Crystal	System	Method	Remark	Harmonic Gibbs free energy of adsorption at 10 Pa and 200 °C [eV]	Harmonic Gibbs free energy of adsorption at 10 Pa and 300 °C [eV]	Harmonic Gibbs free energy of adsorption at 10 Pa and 400 °C [eV]
CH$_3$F adsorbed on the Mo(110) surface	-	rev-vdW-DF2	this method missed its lab check on binding energies	0.70	0.91	1.11
SiH$_3$F adsorbed on the silicon-terminated (021) face of the C49 polymorph of TiSi$_2$ (a axis shortest, b axis longest)	-	r2SCAN+rVV10//rev-vdW-DF2	the same calculation in rev-vdW-DF2 missed its lab check on binding energies	0.76	0.99	1.21
SiF$_3$CH$_3$ adsorbed on the Si-terminated (10-11) surface of hexagonal MoSi$_2$	-	rev-vdW-DF2	this method missed its lab check on binding energies	0.82	1.04	1.26
chd adsorbed on Ru(0001)	chd: 1,3-cyclohexadiene	RPBE//rev-vdW-DF2	the same calculation in rev-vdW-DF2 missed its lab check on binding energies	0.60	0.88	1.16